First-principles data

formula	space group	method	E_f [eV atom⁻¹]
C12H19NO2	Cc	r2SCAN+rVV10	-0.3